| Formula | Case | Method | Remark | Hf Bader charge (ground state) [e] | Bader atomic charge q(Hf) in the core-hole final state, hole charge counted [e] |
|---|---|---|---|---|---|
| bare monoclinic HfO2(001) | surface Hf atom (bonded to 6 O; 0.9 Å below the adsorbate-free surface's top heavy atom) beside reacted SiMe3Cl (split into C3H9Si (on O) and Cl (on Hf)), coverage 0.95 per nm² | r2SCAN on r2SCAN+rVV10 geometries | the surface is metastable, as it has a lower form; other products may be lower | 2.64 | 2.77 |